Computed values

amorphous InGaZnO4 with a low mass density of 5.53 g cm⁻³, Zn atom (bonded to 4 O at 1.90 to 2.09 Å), defect-free, quenched sample 8 | HSE06 on r²SCAN geometries (remark: such values missed their lab check; a learned potential made the glass) | zinc-67 quadrupolar coupling C_Q 35.8 MHz